CsTlBr$_3$ (space group Fm-3m, cubic) by HSE06 => calculated bandgap energy 0.95 eV